Task: estimate the transition-state theory on r2SCAN+rVV10 result for Mo(CO)6 adsorbed on a full inhibitor layer of 2,2,6,6-tetramethyl-3,5-heptanedione (enol) (bound by Hthd → C11H19O2* + ½ H2; 1.3 per nm²), less one molecule per cell, on bare W(110) (1.48 nm² cell, gas at 10 Pa) (remark: not checked against measurements; the adsorbed molecule has taken so much charge that it has all but reacted; with estimated vibrations).
Answer: log10 of the equilibrium fractional coverage of the molecular (non-dissociated) precursor state at 250 °C, ignoring its reactions 0.0

Q: What does HSE06 on r2SCAN geometries give for an O atom (bonded to 1 In, 1 Ga and 1 Zn; 2.79 Å from the defect) at an O vacancy (charge +2; the missing O was bonded to 1 In, 1 Ga and 2 Zn; nearest metals Zn at 2.1 Å, Zn at 2.2 Å, Ga at 2.2 Å, In at 2.3 Å and Ga at 2.9 Å) in a-InGaZnO4 (cooling rate 3 K/ps) (remark: such values missed their lab check; a learned potential made the glass)?
A: The NQCC C_Q for ¹⁷O is 6.22 MHz.

Q: What does ωB97M(2)//PBE0-D3(BJ) give for the gas-phase reaction Si(NMe2)3(acac) → Si(NMe2)2(acac) + NMe2 (acac: acetylacetonato) (remark: not checked against measurements)?
A: The bond strength as the dissociation enthalpy at T = 298 K is 212.3 kJ/mol.

Task: estimate the optB88-vdW//rev-vdW-DF2 result for Pd2Si(0001) surface (P-62m) (outer planes as cut: Pd3Si2/Pd3Si/Pd3Si2/Pd3Si at depths of 0.0/1.7/3.5/5.2 Å) (remark: not checked against measurements).
Answer: E_vac − EF 4.71 eV
When Pd2Si (P-62m) is measured, the work function is 5.1 eV.

Q: What does B3LYP-D4/C-PCM give for aqueous Si-Ge scission with F⁻ as the etching species (Si(GeH3)F2-GeH3 cluster for SiGe) (3 further explicit waters, etchant at 1 mol/L, associative path) (remark: this method missed its lab check; ωB97M-V's barriers for Ge and SiGe are far above those from measured etch rates)?
A: The free energy difference at 25 °C between the two points that fix the ωB97M-V barrier (upper minus lower) is 54.5 kJ/mol.

Task: estimate the transition-state theory on HSE06-D3(BJ)//r2SCAN+rVV10 with a CCSD(T) cluster correction result for the etch step (*O)SiF3 + NH3(g) → *OH + SiF3(NH2)(g) (NH3 breaking the last Si-O back bond; once the site has reacted with 1 HF) on α-quartz SiO2(0001) with a geminal silanol density of 9.7 nm⁻² (1.44 nm² cell) (remark: r2SCAN+rVV10 missed its lab check on barriers; a higher saddle may lie on the way; the products lie above the transition state).
Answer: log10 of the elementary-step rate per free surface site in s⁻¹ from the gas at p = 1 Torr and T = 250 °C -5.4, log10 of the elementary-step rate per free surface site in s⁻¹ from the gas at p = 1 Torr and T = 600 °C -2.3, log10(k/s⁻¹) for barrier crossing from the adsorbed state at 25 °C -12.5, log10(k/s⁻¹) for barrier crossing from the adsorbed state at 250 °C -1.9 and log10(k/s⁻¹) for barrier crossing from the adsorbed state at 600 °C 3.6

Task: estimate the r2SCAN on HSE06 geometries result for a vacancy on the O sublattice in monoclinic HfO2 (charge +1, spin 1/2, on the O site with 3 Hf at a mean 2.08 Å, about C1 symmetry, nucleus: Hf with 6 O at 2.03 to 2.22 Å, 3.44 Å from the atom with the most spin) (remark: hardly checked against measurements for such a metal; the orbital term is left out, and may be large; the isotropic part lacks core polarization).
Answer: Hf-177 isotropic HFCC 60.7 MHz and ¹⁷⁷Hf anisotropic hyperfine parameter b (A∥ = a + 2b) 8.52 MHz

Task: estimate the HSE06//r2SCAN+rVV10 result for initially clean bixbyite Y2O3(111) with 6.2 O atoms per nm² each replaced by 2 Cl (1.94 nm² cell) (remark: a rebuilt layer, which a real surface needn't reach).
Answer: vacuum level shift relative to the unmodified surface, referenced to the electrostatic potential deep in the slab 2.46 eV

Task: estimate the DFT (r2SCAN) result for wurtzite GaN co-doped with Mg (4.17% of cation sites) and Hf (4.17% of cation sites) (stress-free, one quasi-random Ga44Mg2Hf2N48 cell, single domain) (remark: not checked against measurements).
Answer: e33 0.87 C m⁻², e31 -0.42 C m⁻², e15 -0.28 C m⁻² and e31,f -0.67 C m⁻²

Task: estimate the r2SCAN on PBEsol geometries result for a random distribution of Cu on the Al sublattice of CuAl2 (I4/mcm) (11.9 per 100 lattice sites, or 18% of the Al sites) (remark: the lattice partly rebuilt itself on relaxing; a cell changed shape, which a film might not allow).
Answer: approx. Cu share of PDOS(EF) 67 % and approx. Al share of PDOS(EF) 33 %

Q: What does r2SCAN-D4//ωB97X-D3(BJ) give for gas-phase CF3⁺ formation via e⁻ + SnH3(CF3) → SnH3 + CF3⁺ + 2e⁻ (remark: not checked against measurements)?
A: The thermodynamic threshold (T = 0 K) is 11.71 eV.

Task: estimate the RPBE result for chlorine as an impurity at the asymmetrical 52.2° (3 -4 0)//(2 -11 10) boundary (Σ = 75) in RuAl with the CsCl structure (lowest arrangement found, 3.0 solute atoms per nm²) (remark: not checked against measurements; the solute changed the boundary's structure; a lower structure may exist).
Answer: average segregation energy per solute atom relative to the most stable site in bulk RuAl (negative if bound) -4.52 eV

Q: What does PBE0-D3(BJ)/SMD//B3LYP-D4 give for SiO2 etching by aqueous OH⁻ plus N(CH3)4⁺ (cluster SiF3-OSi(OH)3, Si-O bond broken) (3 further explicit waters, etchant at 1 mol/L, its parts already together, associative path) (remark: this method missed its lab check)?
A: The Gibbs free energy of the reactant complex relative to the separated reactants at 25 °C is -37.0 kJ/mol, the ΔG_TS1 referenced to the separate reactants (Si–O bond making and H transfer, T = 25 °C) is -27.1 kJ/mol, the relative free energy ΔG of the adduct IM1 at 25 °C (separated reactants taken as zero) is -89.2 kJ/mol, the Gibbs free energy of TS2 (Si–O bond formation) relative to the separated reactants at 25 °C is -47.8 kJ/mol, the Gibbs free energy of the second intermediate (adduct) relative to the separated reactants at 25 °C is -53.4 kJ/mol and the Gibbs free energy of TS3 (3 H transfers) relative to the separated reactants at 25 °C is -21.7 kJ/mol.

Q: What does HSE06 (relaxed in HSE06) give for amorphous indium gallium zinc oxide (In:Ga:Zn = 1:4:1 in atomic ratio) with interstitial oxygen (at a site where it rests at charge 0 as a peroxide ion, with O bonded to Ga at 1.85 Å, and O bonded to Ga at 1.87 Å, Ga at 2.26 Å, Fermi level at the conduction band minimum, against ½O2) (remark: a learned potential made the glass; not checked against measurements, and a related check on crystals missed; one site in one model; includes a lasting rearrangement of the glass; a lower form of another sort isn't counted)?
A: The E^f (q = -1) is 0.12 eV.

Task: estimate the r2SCAN+rVV10 result for a freestanding anatase (I41/amd) TiO2 (100) slab with 12 cation layers (bare) (remark: not checked against measurements; the k-mesh can miss a band edge).
Answer: ionization energy (IE) on the side with the higher vacuum energy 7.38 eV, ionization energy (IE) on the side with the lower vacuum energy 7.35 eV, electron affinity χ on the side with the higher vacuum level 4.81 eV, electron affinity Eea of the termination with the lower vacuum energy 4.79 eV and calculated electronic band gap (counting any surface states) 2.57 eV

Q: What does LDA + Kubo-Greenwood on PBEsol geometries give for antisite disorder in Os2Al3 (I4/mmm) (long-range order parameter 0.75, where 1 is ordered and 0 random, begun with parallel moments, atoms at rest, averaged over directions) (remark: not checked against measurements; the true value may be far higher, owing to localization; spin-orbit coupling, which is left out, would probably raise it)?
A: The single-spin-channel residual resistivity ρ0 (spin parallel to the initial magnetisation) is 670 μΩ cm and the residual resistivity ρ_↓ of the spin channel antiparallel to the initial magnetic moments is 690 μΩ cm.

Q: What does binary-encounter-Bethe (BEB) theory on Hartree-Fock orbitals with an ωB97M-V threshold give for gaseous RuF5 (name: ruthenium pentafluoride) (remark: not checked against measurements; its ionization threshold is unsure; Hartree-Fock's electronic state may differ from DFT's)?
A: The electron-impact ionisation rate coefficient for Maxwellian electrons at kT = 2 eV is 1.5e-17 m³/s, the electron-impact ionisation rate coefficient for Maxwellian electrons at kT = 3 eV is 2.4e-16 m³/s, the electron-impact ionisation rate coefficient for Maxwellian electrons at kT = 5 eV is 3e-15 m³/s and the electron-impact ionisation rate coefficient for Maxwellian electrons at kT = 10 eV is 2.8e-14 m³/s.

Task: estimate the rev-vdW-DF2 result for bond scission in Ta(NH3)Cl* to give TaCl* and NH3* on the N-terminated ε-TaN(10-11) slab (remark: this method puts whole depositions too far uphill).
Answer: surface reaction energy ΔE, each adsorbate in its own cell -0.40 eV

Task: estimate the ωB97M-V//ωB97X-D3(BJ) result for the gas-phase dissociative ionization e⁻ + GeCl(OMe) → GeCl + OCH3⁺ (rearranged) + 2 e⁻ (remark: not checked against measurements).
Answer: thermodynamic threshold (T = 0 K) 11.04 eV

Q: What does B2GP-PLYP-D3(BJ)//ωB97X-D3(BJ) give for the gas-phase dissociative ionization e⁻ + Al(EtCp) → Al⁺ + EtCp + 2 e⁻ (remark: not checked against measurements)?
A: The thermodynamic threshold (T = 0 K) is 9.81 eV.

Q: What does transition-state theory on r2SCAN+rVV10 (no better than guessing on published processes) give for the initial uptake of bis(ethylbenzene)molybdenum after the inhibitor ethanol (100 Pa; a layer with a one-molecule gap in each cell wherever it stays) on bare TiN(100) versus amorphous SiO2 with 4.1 OH per nm² (precursor at 10 Pa) (remark: this method missed its lab check on sticking probabilities; first steps on ideal surfaces, not a film's selectivity; one patch of a glass that a learned potential made; the limits are for a further step that takes 1 s or no time; the slab has a lower form; this approach missed its lab check on selectivity; uptake on SiO2 is rough; uptake on TiN(100) is rough)?
A: The lower bound of log10 of the TiN(100)-to-SiO2 uptake-rate ratio at 150 °C is -19.4, the lower bound of log10 of the TiN(100)-to-SiO2 uptake-rate ratio at 250 °C is -15.7, the lower bound of log10 of the TiN(100)-to-SiO2 uptake-rate ratio at 350 °C is -13.2, the upper estimate of the log10 relative uptake rate, TiN (100) versus SiO2, at 150 °C is -17.9, the upper estimate of the log10 relative uptake rate, TiN (100) versus SiO2, at 250 °C is -11.9 and the upper estimate of the log10 relative uptake rate, TiN (100) versus SiO2, at 350 °C is -7.7.

Q: What does rev-vdW-DF2//r2SCAN+rVV10 give for the etch step Cl2(g) → 2 Cl (each on 1 Ge) (Cl2 breaking its Cl-Cl bond) on clean Ge(100)-p(2×2) with buckled dimers (1.28 nm² cell) (remark: not checked against measurements)?
A: The ΔE from the separated reactants to the product is -3.88 eV.

Q: What does scalar-relativistic LDA give for a pair of neutral Ca and Bi atoms in vacuum (lowest electronic state found, head-on collision, by centre-of-mass energy) (remark: not checked against measurements; lacks spin-orbit coupling, which matters here)?
A: The turning-point distance for a collision energy of 1 eV is 2.150 angstrom, the turning-point distance for a collision energy of 3 eV is 2.008 angstrom, the turning-point distance for a collision energy of 10 eV is 1.766 angstrom, the turning-point distance for a collision energy of 30 eV is 1.493 angstrom and the turning-point distance for a collision energy of 100 eV is 1.179 angstrom.

Task: estimate the hybrid DFT (HSE06) result for the B self-interstitial in c-BN (charge +2, spin 1/2, about C3v symmetry, nucleus: B with 4 N at 1.55 to 1.59 Å, 2.48 Å from the atom with the most spin) (remark: this charge is never the stable one).
Answer: e²qQ/h for ¹¹B -0.43 MHz, EFG asymmetry parameter η 0.00, ∫(ρ↑ − ρ↓) dV over the atom's Voronoi cell 0.017 electrons, atomic s spin population ρs (PAW sphere) 0.003 electrons and spin-up minus spin-down p occupation in the atom's PAW sphere -0.003 electrons

Task: estimate the PBEsol on HSE06 geometries result for a silicon–carbon divacancy in 3C-SiC (F-43m) (3C polytype, charge 0, spin 1, about C3v symmetry, nucleus: Si with 4 C at 1.88 to 1.89 Å, 4.67 Å from the atom with the most spin, mean of 6 alike) (remark: the isotropic part lacks core polarization).
Answer: isotropic ²⁹Si hyperfine parameter A_iso -2.10 MHz and A_dip(²⁹Si) (A∥ = A_iso + 2A_dip) -0.49 MHz

Q: What does a collision-limit estimate on ωB97M(2)//PBE0-D3(BJ) give for the gas-phase reaction Co(EtCp)2 → Co(EtCp) + EtCp (remark: not checked against measurements; far from the other functionals; a ground state's spin is unsure)?
A: The maximum possible log10 k∞ at 200 °C, k∞ in s⁻¹ is -30.2, the maximum possible log10 k∞ at 300 °C, k∞ in s⁻¹ is -21.2 and the maximum possible log10 k∞ at 400 °C, k∞ in s⁻¹ is -14.9.

Task: estimate the DFT (r2SCAN) result for Ta-site Ag in amorphous Ta4N (mean over sites) (remark: not checked against measurements; a learned potential made the glass; sites were chosen for an easy hop of the host's atom).
Answer: attractive interaction energy with a neighbouring Ta vacancy (negative if repulsive) 0.17 eV

Task: estimate the RPBE//rev-vdW-DF2 result for tmeda adsorbed on Al/Ni-terminated NiAl(110) (tmeda: tetramethylethylenediamine) (remark: the same calculation in rev-vdW-DF2 missed its lab check).
Answer: energy of adsorption (negative = exothermic) 0.15 eV and formation energy referenced to gas-phase CH4, NH3 and H2 7.31 eV

Q: What does r2SCAN+rVV10 give for the reaction Hf* + 4 F* + 2 Hacac(g) → HfF2(acac)2(g) + 2 HF(g) at the added Hf atom (originally bonded to 6 F) on HfF4(100) + 1 HfF4 unit (1.52 nm² cell) (remark: this method missed its lab check on which materials etch)?
A: The overall reaction energy, normalised to the number of atoms removed is 1.54 eV.

Task: estimate the ωB97M(2)//PBE0-D3(BJ) result for the gas-phase reaction SiH3OCH(CH3)2 → SiHOCH(CH3)2 + H2 (remark: not checked against measurements).
Answer: reaction enthalpy at 298 K 176.0 kJ/mol

Q: What does ωB97M-V/SMD//B3LYP-D4 give for the fifth transition state in the aqueous cleavage of the Si-N bond of SiF3-N(SiH3)2 (a cluster model of silicon nitride) by H2PO4⁻ (3 further explicit waters, etchant at 1 mol/L, associative path; at this point: H transfer) (remark: the vibrations don't confirm a saddle)?
A: The Si-N WBO (bond to leaving group) is 0.43, the IAO charge on the central Si atom is 1.93 e and the charge of the departing N atom in the intrinsic atomic orbital basis is -1.10 e.

Q: What does DFT (r2SCAN) give for an O atom (bonded to 1 In and 2 Ga; 3.65 Å from the defect) at an O vacancy holding one H (charge -1; as H on metal; the missing O was bonded to 1 In and 2 Ga; nearest metals Ga at 1.9 Å, In at 2.5 Å, Ga at 2.7 Å, In at 3.0 Å and In at 3.6 Å) in amorphous phase of In-Ga-Zn-O with 1:2:1 cation stoichiometry (remark: not checked against measurements; a learned potential made the glass; metals trap two of the electrons, and in HSE06 such forms are almost never as stable as charge +1; includes a lasting rearrangement of the glass; without the cell's charged background, about 0.2 eV higher per unit of positive charge; with the core hole its sign may differ)?
A: The initial-state O 1s core-level binding energy shift relative to the O average in the defect-free film is 0.27 eV and the initial-state oxygen 1s core-electron binding energy minus that of the same atom without the defect is -0.29 eV.